Computed values

Formula  Case  Theory  Remark  Result
amorphous InGaZnO$_4$ network  reaction Zn-O + CH3OH → Zn-OCH3 + H-O of one molecule with one Zn-O bond, at one 1.99 Å bond picked for a low product, with the attacked Zn bonded to 5 O, and the leaving O to 1 Ga, 2 Zn and 1 In at angles of 88°, 104° and 137° to the bond  r²SCAN+rVV10  a learned potential made the glass; other bonds change too; the molecule splits at another bond first; the attacked bond doesn't fully break  ΔE$_{ZPE}$ for the reaction (starting from the free gas and the empty glass) 0.08 eV
bare Ti(0001)  reaction AlMe3 → AlMe2* + Me* (dissociative adsorption), 1.19 nm² cell  r²SCAN+rVV10  other bonds change too; r2SCAN+rVV10's magnetism here may be an artefact  change in the product's energy relative to the separated reactants on including ZPE -0.02 eV
Ru(10$\bar{1}$0) at a terrace loading of 6.5 Cl/nm²  etch step *RuO2 + *Cl → RuO2Cl(g) (the Ru is an adatom, and takes Cl from the terrace), periodic surface cell, 0.92 nm² in area  r²SCAN+rVV10  its electronic state is in doubt; r2SCAN+rVV10's magnetism here may be an artefact; the open-shell product is less sure  zero-point correction to the reaction energy to the separated products -0.05 eV
α-cristobalite SiO2(101) with 4.9 single silanols per nm²  reaction O-Zr(NMe2)3* + O → O-Zr(NMe2)2(NMeCH2)* + OH (hydrogen abstraction by a radical; following O-H* + Zr(NMe2)4 → O-Zr(NMe2)3* + HNMe2; the grafted Zr is bonded to one O and one OH of the surface), 1.63 nm² cell  r²SCAN+rVV10  other bonds change too; the starting surface has a lower form  zero-point vibrational contribution to the energy of reaction, from isolated reactants to isolated products -0.13 eV
pristine GaP(110) surface  etch step (*F)(*PF)GaF2 → the surface without it + GaF3(g) (GaF3 leaving; once the site has reacted with 3 F2), periodic surface cell, 1.25 nm² in area  r²SCAN+rVV10  -  zero-point correction to the reaction energy to the separated products -0.04 eV
amorphous Zr2Al2O7  reaction Zr-O + HBr → Zr-Br + H-O of one molecule with one Zr-O bond, at one 2.11 Å bond picked as typical, with the attacked Zr bonded to 7 O, and the leaving O to 1 Al and 2 Zr at angles of 107° and 115° to the bond  r²SCAN+rVV10  a learned potential made the glass; other bonds change too; the molecule falls apart with no barrier; the attacked bond doesn't fully break  ΔE$_{ZPE}$ for the reaction (starting from the free gas and the empty glass) 0.12 eV
Ge(110) with one H on each top Ge atom  etch step (*Ge)(*GeH)GeBr2 + Br(g) → (*Ge)GeBr3 + *GeH• (Br• breaking the Ge-Ge chain bond; once the site has reacted with 1 HBr), periodic surface cell, 1.36 nm² in area  r²SCAN+rVV10  other bonds change too; without the halogen atom's spin-orbit coupling  zero-point correction to ΔE$_r$, infinitely separated reactants to product -0.01 eV
AlN(0001), with three F for every four top Al atoms  etch step *AlF + *N + HF(g) + HF(g) → *AlF-F + *N-H + HF(g) (HF splitting its H-F bond over AlF and N, with a second HF as the proton's relay), at a site with one N that starts bonded to Al at 1.91, Al at 1.93, Al at 1.94 and Al at 1.95 Å, 1.00 nm² cell  r²SCAN+rVV10  other bonds change too; the polar slab has an unscreened field  vibrational zero-point energy of the separated products relative to that of the separated reactants 0.13 eV